DFT results

Crystal; Symmetry; Theory; Remark; Mixing enthalpy with respect to Fm-3m ScN and Fm-3m TiN [meV per atom]
tetragonal ScTiN2; No. 123; DFT-PBEsol; doubtful: it includes the strain energy of another functional's geometry; 23.58